Calculations on an additional barium atom in the amorphous Si3N4 matrix (charge 0 e, most stable site in each amorphous cell, cell-averaged) with DFT-r2SCAN (remark: this method missed its lab check; a learned potential made the glass; the guest binds to a flaw of the glass in some cells) yield a NN distance around Ba of 2.56 angstrom.